Simulation summary

crystal; space group; functional; remark; result
monoclinic LuScTa2O8 (lutetium scandium tantalum oxide); P2; r2SCANh; -; computed minimum direct band gap 5.584 eV
HfSiGe2; Pm; DFT (LDA); doubtful: the cell's symmetry or starting geometry may have kept it from a lower structure; heat of formation 0.03 eV atom⁻¹